DFT results

Dy2TeS2 in Immm; r2SCAN, without spin-orbit coupling, over all directions; effective mass of electrons: 0.43 m_0
Sc3GeN2 in P63/mmc; hybrid DFT (HSE06); formation energy from the elements: -1.6 eV per atom
Sc2MgN in P63/mmc; DFT (r2SCAN); volume: 18 A^3/atom
Nb in Pm-3n, (100) surface; DFT (r2SCAN); WF: 3.9 eV; vs experiment: Nb (bcc, Im-3m): work function 4 eV (single crystal, (100) face)
YZrMn4Ge4 in P4/mmm, (102) facet; DFT (r2SCAN); surface energy per unit area: 1.2 J/m2
Zr2GaN in P63/mmc, (10-10) facet; DFT (r2SCAN) (remark: on (10−10), with the saddle 1.16 eV below the gas); Ea(CO2(g) dissociative adsorption, r2SCAN): 0.00 eV
TaAl2 in Pnma, (013) facet; DFT (r2SCAN); WF: 4.5 eV
tetragonal LaPt2Ge2; r2SCAN+rVV10; volume: 19 A^3/atom